When GaB5N5P in P3m1 ((0001) biaxial strain, ε = -2.4%) is calculated with DFT-PBE, the volume is 7 Å³ per atom.
We ran DFT-PBEsol on K2NaBiF6 in P4/mmm (at 3 gigapascals) and found that its volume is 17 Å³ per atom.
We ran rev-vdW-DF2 on Hg2Si2S3Te3 in C2/m and found that its volume is 25 Å³ per atom.
When Ba2SrTi3O9 in Pmm2 is calculated with rigid-ion Morse (force field) (remark: doubtful), the volume is 13 Å³ per atom.